Computed values

Compound, Space group, Case, Method, Remark, Formation energy [eV]
KCr3S5, C2/m, "V_{Cr}^0 center (site 4 of 4), 36-atom cell, from the pure elements", HSE06, not the ground state; doubtful: it includes the strain energy of another functional's geometry, 5.62
In9GaSn2, P4/mmm, "V_{Sn}^0 center, 24-atom cell, from the pure elements", r²SCAN, doubtful: it includes the strain energy of another functional's geometry, -0.04